First-principles data

BaLaO2Cl in P4mm by BLYP → theoretical E$_{g}$^dir 3.633 eV
CaN2Cl2 in C2/m, +2.4% biaxial strain in the (001) plane by rVV10 → theoretical E$_{g}$^dir 5.292 eV
SrPbCdO$_{2}$ICl in Cm, #8 by optB88-vdW → theoretical E$_{g}$^dir 3.095 eV
Mg$_{2}$Cd$_{4}$ZnS$_{7}$ in R3m, #160 by HSE12s → theoretical E$_{g}$^dir 2.643 eV